Calculated properties

EuMn2Sb2 (P-3m1) by DFT (r2SCAN) => bulk elastic modulus 45 GPa
TlLu2AsSe2 (P-3m1) by rev-vdW-DF2 => calculated E_gap 0.19 eV
BaSrOs2O6 (P4/mmm) by DFT (r2SCAN) => net magnetic moment μ 0.00 Bohr magnetons per atom
CoSiN2 (Pna21) by DFT (r2SCAN) => volumetric mass density 4.70 g/cc, E_hull (compound itself excluded from the hull) 44 meV per atom, cohesive energy 5.45 eV/atom
CsCu3OTe (P3m1) by hybrid DFT (HSE06) => calculated E_gap 1.73 eV
CdAl2SiAs4 (I-42m) by r2SCAN+rVV10 => net magnetic moment μ 0.00 Bohr magnetons per atom
Li3BO3 (R3m) by PBEsol, harmonic => minimum PBEsol ω_opt at Γ (< 0 if imaginary) 158 1/cm, ω_max(Γ) (PBEsol, no NAC) 1241 1/cm, min ω_ph(q) over cell-doubling q (PBEsol, < 0 if imaginary) 54 1/cm, PBEsol frequency of the most unstable phonon mode (negative, or 0 if no mode is unstable) 0 1/cm, maximum phonon frequency (PBEsol) 1359 1/cm, centroid of the PBEsol phonon density of states 502 1/cm
Ba2ZrSnO6 (Fm-3m) by DFT (r2SCAN) => atomic volume 14.5 A^3/atom